## a free-standing (101) film of 5 cation layers cut from tetragonal (P42/nmc) HfO2, indexed on a 3.6 × 3.6 × 5.2 Å cell, with 3 NH3 taken up on each face per 45 Å² cell
r2SCAN+rVV10 results
remark: not checked against measurements; it may have no barrier to the lower form; sensitive to the arrangement of H; only metastable; the k-mesh can miss a band edge
ionisation energy I (mean of top and bottom faces): 4.42 eV
electron affinity referenced to the mean vacuum level of the two surfaces: 0.61 eV
calculated Eg (counting any surface states): 3.80 eV

## a free-standing (-111) film of 6 cation layers cut from monoclinic (P21/c) HfO2, bare, doped with 1 Ce for Hf per 44 Å² cell, dopants in the outermost cation layer
r2SCAN+rVV10 results
remark: not checked against measurements; the k-mesh can miss a band edge
vacuum level on the side nearer the dopants minus the valence band edge energy: 6.34 eV
E_vac − E_VBM at the far surface: 6.85 eV
χ (dopant-side surface): 4.19 eV
E_vac − E_CBM at the far surface: 4.69 eV
calculated Eg (counting any surface states): 2.15 eV

## free-standing ZrO2 slab (parent phase: tetragonal P42/nmc, orientation: (100), cation layers: 8), indexed on a 3.6 × 3.6 × 5.2 Å cell, with 3 × (O replaced by NH) on each face per 37 Å² cell
HSE06 on r2SCAN+rVV10 geometries results
remark: not checked against measurements; it may have no barrier to the lower form; sensitive to the arrangement of H; only metastable; the k-mesh can miss a band edge
ionization energy of the surface with the higher vacuum level: 5.36 eV
surface ionization potential on the side where the vacuum level lies lower: 5.28 eV
electron affinity Eea of the termination with the higher vacuum energy: 0.92 eV
E_vac − E_CBM on the side where the vacuum level is lower: 0.84 eV
calculated Eg (counting any surface states): 4.44 eV

## freestanding (100)-oriented nonpolar Pbcn Hf0.5Zr0.5O2 thin film with a thickness of 6 cation layers, indexed on a 4.9 × 5.7 × 5.2 Å cell, Hf and Zr in alternate planes, with 1 H2O taken up on each face per 30 Å² cell
one-shot HSE06 on r2SCAN+rVV10 orbitals and geometries results
remark: this method missed its lab check; sensitive to the arrangement of H; the k-mesh can miss a band edge
average bulk-referenced IP of the two surfaces: 7.92 eV

## freestanding (001) film of orthorhombic TiO2 (brookite, space group Pbca) with a thickness of 6 cation layers, indexed on a 9.2 × 5.4 × 5.1 Å cell, with 3 H2O taken up on each face per 50 Å² cell
one-shot HSE06 on r2SCAN+rVV10 orbitals and geometries results
remark: not checked against measurements; sensitive to the arrangement of H; the k-mesh can miss a band edge
ionisation energy I (mean of top and bottom faces): 7.67 eV

## a free-standing (101) film of 6 cation layers cut from tetragonal (P42/nmc) HfO2, indexed on a 3.6 × 3.6 × 5.2 Å cell, bare, doped with 2 Sm for Hf and 1 O vacancy per 45 Å² cell, dopants in the outermost cation layer
r2SCAN+rVV10 results
remark: not checked against measurements; the doped film is only metastable; the k-mesh can miss a band edge; 4f levels left out
vacuum level on the side nearer the dopants minus the valence band edge energy: 6.91 eV
E_vac − E_VBM at the far surface: 7.13 eV
χ (dopant-side surface): 2.37 eV
E_vac − E_CBM at the far surface: 2.58 eV
calculated Eg (counting any surface states): 4.54 eV

## isolated slab with 6 metal-atom layers built from bulk P21/c HfO2 in the (-111) orientation, bare, doped with 2 La for Hf and 1 O vacancy per 44 Å² cell, dopants in the middle layers
r2SCAN+rVV10 results
remark: not checked against measurements; the k-mesh can miss a band edge
ionization energy of the surface with the higher vacuum level: 6.86 eV
surface ionization potential on the side where the vacuum level lies lower: 6.51 eV
electron affinity Eea of the termination with the higher vacuum energy: 3.61 eV
E_vac − E_CBM on the side where the vacuum level is lower: 3.26 eV
calculated Eg (counting any surface states): 3.25 eV

## free-standing (0001) film of 5 cation layers cut from layered hexagonal (P63/mmc) GaN, indexed on a 3.3 × 3.3 × 4.7 Å cell, bare
HSE06 on r2SCAN+rVV10 geometries results
remark: not checked against measurements; the k-mesh can miss a band edge
ionisation energy I (mean of top and bottom faces): 5.69 eV
electron affinity referenced to the mean vacuum level of the two surfaces: 2.76 eV
calculated Eg (counting any surface states): 2.93 eV

## a free-standing (110) film of 5 cation layers cut from cubic (fluorite, Fm-3m) CeO2, bare
HSE06 on r2SCAN+rVV10 geometries results
remark: this method missed its lab check; the k-mesh can miss a band edge
average bulk-referenced IP of the two surfaces: 6.08 eV

## a free-standing (100) film of 8 cation layers cut from rock salt (Fm-3m) MgO, 2×2 cell, with 1 × (O replaced by 2 Cl) on each face per 35 Å² cell
r2SCAN+rVV10 results
remark: the same calculation in HSE06 missed its lab check; the k-mesh can miss a band edge
average bulk-referenced IP of the two surfaces: 8.61 eV

## a free-standing (11-20) film of 6 cation layers cut from α (corundum, R-3c) Al2O3, indexed on a 4.8 × 4.8 × 13.0 Å cell, bare
r2SCAN+rVV10 results
remark: the same calculation in HSE06 missed its lab check; the k-mesh can miss a band edge
average bulk-referenced IP of the two surfaces: 8.83 eV